First-principles data

- Co1 Mn3 V4 in #47: DFT-r2SCAN reflection dip wavelength λ_dip 580 nm, reflectance at the dip 51 %
- VPt2Ag in P4/mmm: DFT-r2SCAN reflection dip wavelength λ_dip 690 nm, reflectance at the dip 61 %
- Co3 Fe1 in #71: DFT-r2SCAN reflection dip wavelength λ_dip 620 nm, reflectance at the dip 50 %
- Pt1 Rh1 Te2 in #160: r2SCAN+rVV10 reflection dip wavelength λ_dip 650 nm, reflectance at the dip 57 %
- ordered PdGe0.25Si0.75 in #6: DFT-r2SCAN reflection dip wavelength λ_dip 740 nm, reflectance at the dip 48 %
- Ti2RuRh in Fm-3m: DFT-r2SCAN reflection dip wavelength λ_dip 660 nm, reflectance at the dip 48 %
- BaCePt2As2 in P-3m1: DFT-r2SCAN reflection dip wavelength λ_dip 420 nm, reflectance at the dip 32 %
- Au2 Ba1 Sn2 in #139: DFT-r2SCAN reflection dip wavelength λ_dip 460 nm, reflectance at the dip 44 %